Calculated properties

[vdW-DF3-opt1] Y3CuAl5 (P-62m), (10-10) surface, 12.0 Å film: work function φ = 3.51 eV
[r2SCAN] Mg3Y3Zn2Al, (10-10) film, about 13 Å thick (on the ordered crystal's own axes) (remark: doubtful: the cells may differ in a second way, such as a distortion that only some of them made, so their differences needn't come from the stated change): work function φ = 3.18 eV
[PBEsol] hcp Hf(0001) slab (P63/mmc), 10.0 Å thick: work function φ = 4.45 eV [measured: Hf (P63/mmc): work function = 3.9 eV (commercially pure, 0.2-3% Zr)]
[HSE06] BaCd (Pm-3m), (110) surface, 14.7 Å film: work function φ = 2.52 eV